With hybrid DFT (HSE06), we obtain for Tc on Hf's site in baddeleyite-type HfO2 (net spin 2 μB at charge +1 and 3 μB at charge 0) an offset ΔQ of the potential energy curve minima for charge states +1 and 0 of 3.57 amu^½ Å and a largest atom displacement on changing charge state, +1/0 of 0.37 Å.